Computed values

| formula | space group | case | theory | surface energy γ [J/m^2] |
|---|---|---|---|---|
| AgBr3 | R-3m | (11-20) face, thickness t = 8.4 Å | PBEsol | 0.07 |